PET-MAD, anharmonic (SCPH), static frequency at 300 K, on a structure that the potential relaxed and DFT didn't gives PbBiO<sub>2</sub>F (space group P2<sub>1</sub>/m) (temperature: 300) a lowest static optical phonon frequency at Γ (SCPH, ML potential, 300 K) of 22 cm^-1.